{"compound": "TaNbV3", "space_group": "Cm", "method": "r2SCAN meta-GGA", "lattice constant a [Å]": 9.885, "lattice constant b [Å]": 3.122, "lattice constant c [Å]": 6.853, "density [g/cm³]": 9.284, "mean distance to the nearest neighbour [Å]": 2.609, "β of the conventional cell [°]": 133.8}